Calculations on a (0001)-oriented surface of hexagonal indium metal [P6_3/mmc, no. 194] (slab thickness = 5.5 Å) with DFT-PBEsol yield a N(E) within ~0.2 eV of E_F of 0.732 states/eV per atom. Calculations on a (100)-oriented surface of orthorhombic Pt2GeSi [Pmma, no. 51] (slab thickness = 7.5 Å) with DFT-PBE yield a N(E) within ~0.2 eV of E_F of 0.303 states/eV per atom. Calculations on a (100)-oriented surface of tetragonal titanium monoaluminide [P4/nmm, no. 129] (slab thickness = 5.6 Å) with vdW-DF-cx yield a N(E) within ~0.2 eV of E_F of 0.924 states/eV per atom. With optB88-vdW, we obtain for a (110)-oriented surface of zinc blende indium monobismuthide (slab thickness = 14.2 Å) (remark: doubtful) a N(E) within ~0.2 eV of E_F of 0.042 states/eV per atom.